crystal, case, theory, remark, result
gas-phase reaction Bi(OMe)3 → Bi(OMe)2 + OMe, -, a collision-limit estimate on r2SCAN-D4//PBE0-D3(BJ), not checked against measurements, log10 of an upper bound on the high-pressure rate constant in s⁻¹ (200 °C) -8.8; log10 of an upper bound on the high-pressure rate constant in s⁻¹ (300 °C) -3.9; log10 of an upper bound on the high-pressure rate constant in s⁻¹ (400 °C) -0.5
gas-phase reaction GaCp3 → GaCp2 + Cp, -, a collision-limit estimate on CCSD(T)//PBE0-D3(BJ), "not checked against measurements; a species has a lower, rearranged form", log10 of an upper bound on the high-pressure rate constant in s⁻¹ (200 °C) -7.3; log10 of an upper bound on the high-pressure rate constant in s⁻¹ (300 °C) -2.3; log10 of an upper bound on the high-pressure rate constant in s⁻¹ (400 °C) 1.1
gas-phase reaction ZrMe(NMe2)3 → ZrMe(NMe2)2 + NMe2, -, a collision-limit estimate on PBE0-D3(BJ), not checked against measurements, log10 of an upper bound on the high-pressure rate constant in s⁻¹ (200 °C) -19.5; log10 of an upper bound on the high-pressure rate constant in s⁻¹ (300 °C) -12.6; log10 of an upper bound on the high-pressure rate constant in s⁻¹ (400 °C) -7.7
gas-phase reaction Ga(GeH3)Cl2 → GaCl2 + GeH3, -, a collision-limit estimate on ωB97M(2)//PBE0-D3(BJ), not checked against measurements, log10 of an upper bound on the high-pressure rate constant in s⁻¹ (200 °C) -13.3; log10 of an upper bound on the high-pressure rate constant in s⁻¹ (300 °C) -7.9; log10 of an upper bound on the high-pressure rate constant in s⁻¹ (400 °C) -4.1
gas-phase reaction IrBr → Ir + Br, -, a collision-limit estimate on CCSD(T)//PBE0-D3(BJ), not checked against measurements; spin-orbit coupling is treated only roughly, log10 of an upper bound on the high-pressure rate constant in s⁻¹ (200 °C) -15.4; log10 of an upper bound on the high-pressure rate constant in s⁻¹ (300 °C) -10.1; log10 of an upper bound on the high-pressure rate constant in s⁻¹ (400 °C) -6.4
gas-phase reaction Zr(OMe)3(OiPr) → Zr(OMe)3 + OiPr, -, a collision-limit estimate on ωB97M-V//PBE0-D3(BJ), not checked against measurements, log10 of an upper bound on the high-pressure rate constant in s⁻¹ (200 °C) -32.6; log10 of an upper bound on the high-pressure rate constant in s⁻¹ (300 °C) -23.4; log10 of an upper bound on the high-pressure rate constant in s⁻¹ (400 °C) -16.9
gas-phase reaction Co(iPr-amd)3 → Co(iPr-amd)2 + iPr-amd, "iPr-amd: N,N'-diisopropylacetamidinato", a collision-limit estimate on PBE0-D3(BJ), not checked against measurements; the functionals disagree widely, log10 of an upper bound on the high-pressure rate constant in s⁻¹ (200 °C) 10.9
the gas-phase reaction Cr(C2H4)(CO)5 → Cr(CO)5 + C2H4, -, a collision-limit estimate on CCSD(T)//PBE0-D3(BJ), not checked against measurements; the program warned about an electronic state, log10 of an upper bound on the high-pressure rate constant in s⁻¹ (200 °C) 4.6; log10 of an upper bound on the high-pressure rate constant in s⁻¹ (300 °C) 7.0; log10 of an upper bound on the high-pressure rate constant in s⁻¹ (400 °C) 8.6
the gas-phase reaction ZnCl(OMe) → Zn(OMe) + Cl, -, a collision-limit estimate on PBE0-D3(BJ), not checked against measurements, log10 of an upper bound on the high-pressure rate constant in s⁻¹ (200 °C) -30.4; log10 of an upper bound on the high-pressure rate constant in s⁻¹ (300 °C) -22.2; log10 of an upper bound on the high-pressure rate constant in s⁻¹ (400 °C) -16.4
the gas-phase reaction MoMeF5 → MoF5 + Me, -, a collision-limit estimate on ωB97M(2)//PBE0-D3(BJ), not checked against measurements, log10 of an upper bound on the high-pressure rate constant in s⁻¹ (200 °C) 6.9; log10 of an upper bound on the high-pressure rate constant in s⁻¹ (300 °C) 9.0; log10 of an upper bound on the high-pressure rate constant in s⁻¹ (400 °C) 10.4
gas-phase reaction SnMe3(O2CH) → SnMe3 + O2CH, -, a collision-limit estimate on r2SCAN-D4//PBE0-D3(BJ), not checked against measurements, log10 of an upper bound on the high-pressure rate constant in s⁻¹ (200 °C) -22.1; log10 of an upper bound on the high-pressure rate constant in s⁻¹ (300 °C) -14.9; log10 of an upper bound on the high-pressure rate constant in s⁻¹ (400 °C) -9.9
the gas-phase reaction Al(NMe2)2(OiPr) → Al(NMe2)2 + OiPr, -, a collision-limit estimate on PBE0-D3(BJ), not checked against measurements, log10 of an upper bound on the high-pressure rate constant in s⁻¹ (200 °C) -30.9; log10 of an upper bound on the high-pressure rate constant in s⁻¹ (300 °C) -22.0; log10 of an upper bound on the high-pressure rate constant in s⁻¹ (400 °C) -15.7
gas-phase reaction [Ge(NMe2)2]2 → 2 Ge(NMe2)2, -, a collision-limit estimate on r2SCAN-D4//PBE0-D3(BJ), not checked against measurements, log10 of an upper bound on the high-pressure rate constant in s⁻¹ (200 °C) 11.6; log10 of an upper bound on the high-pressure rate constant in s⁻¹ (300 °C) 13.0
gas-phase reaction SbCl2(NMe2) → SbCl2 + NMe2, -, a collision-limit estimate on CCSD(T)//PBE0-D3(BJ), not checked against measurements, log10 of an upper bound on the high-pressure rate constant in s⁻¹ (200 °C) -7.3; log10 of an upper bound on the high-pressure rate constant in s⁻¹ (300 °C) -2.7; log10 of an upper bound on the high-pressure rate constant in s⁻¹ (400 °C) 0.5
the gas-phase reaction W(C6H6)(CO)3 → W(CO)3 + C6H6, -, a collision-limit estimate on CCSD(T)//PBE0-D3(BJ), not checked against measurements, log10 of an upper bound on the high-pressure rate constant in s⁻¹ (200 °C) -17.9; log10 of an upper bound on the high-pressure rate constant in s⁻¹ (300 °C) -11.5; log10 of an upper bound on the high-pressure rate constant in s⁻¹ (400 °C) -7.1
the gas-phase reaction MoF5(SMe) → MoF5 + SMe, -, a collision-limit estimate on ωB97M(2)//PBE0-D3(BJ), not checked against measurements, log10 of an upper bound on the high-pressure rate constant in s⁻¹ (200 °C) 4.1; log10 of an upper bound on the high-pressure rate constant in s⁻¹ (300 °C) 6.7; log10 of an upper bound on the high-pressure rate constant in s⁻¹ (400 °C) 8.5
gas-phase reaction SnCl2(AsH3) → SnCl2 + AsH3, -, a collision-limit estimate on r2SCAN-D4//PBE0-D3(BJ), not checked against measurements; at the collision or kT/h limit, log10 of an upper bound on the high-pressure rate constant in s⁻¹ (300 °C) 13.1
gas-phase reaction [Pb(OH)2]2 → 2 Pb(OH)2, -, a collision-limit estimate on ωB97M-V//PBE0-D3(BJ), not checked against measurements, log10 of an upper bound on the high-pressure rate constant in s⁻¹ (200 °C) 0.2; log10 of an upper bound on the high-pressure rate constant in s⁻¹ (300 °C) 3.4; log10 of an upper bound on the high-pressure rate constant in s⁻¹ (400 °C) 5.7
the gas-phase reaction Ti(OMe)4(NHMe2) → Ti(OMe)4 + HNMe2, -, a collision-limit estimate on ωB97M-V//PBE0-D3(BJ), not checked against measurements; at the collision or kT/h limit, log10 of an upper bound on the high-pressure rate constant in s⁻¹ (300 °C) 13.1
gas-phase reaction SnMe2(NH2)2 → SnMe(NH2)2 + Me, -, a collision-limit estimate on CCSD(T)//PBE0-D3(BJ), not checked against measurements, log10 of an upper bound on the high-pressure rate constant in s⁻¹ (200 °C) -12.3; log10 of an upper bound on the high-pressure rate constant in s⁻¹ (300 °C) -6.9; log10 of an upper bound on the high-pressure rate constant in s⁻¹ (400 °C) -3.1
gas-phase reaction GaMe2(NEt2) → GaMe2 + NEt2, -, a collision-limit estimate on ωB97M-V//PBE0-D3(BJ), not checked against measurements, log10 of an upper bound on the high-pressure rate constant in s⁻¹ (200 °C) -16.4; log10 of an upper bound on the high-pressure rate constant in s⁻¹ (300 °C) -10.1; log10 of an upper bound on the high-pressure rate constant in s⁻¹ (400 °C) -5.7
gas-phase reaction In(NEt2) → In + NEt2, -, a collision-limit estimate on PBE0-D3(BJ), not checked against measurements; spin-orbit coupling is treated only roughly, log10 of an upper bound on the high-pressure rate constant in s⁻¹ (200 °C) -9.0; log10 of an upper bound on the high-pressure rate constant in s⁻¹ (300 °C) -4.5; log10 of an upper bound on the high-pressure rate constant in s⁻¹ (400 °C) -1.4
gas-phase reaction Zr(CH2tBu)(NMe2)3 → Zr(NMe2)3 + CH2tBu, -, a collision-limit estimate on ωB97M-V//PBE0-D3(BJ), not checked against measurements, log10 of an upper bound on the high-pressure rate constant in s⁻¹ (200 °C) -12.9; log10 of an upper bound on the high-pressure rate constant in s⁻¹ (300 °C) -7.1; log10 of an upper bound on the high-pressure rate constant in s⁻¹ (400 °C) -3.0
gas-phase reaction MoMeCl5 → MoCl5 + Me, -, a collision-limit estimate on CCSD(T)//PBE0-D3(BJ), not checked against measurements, log10 of an upper bound on the high-pressure rate constant in s⁻¹ (200 °C) 11.6; log10 of an upper bound on the high-pressure rate constant in s⁻¹ (300 °C) 12.8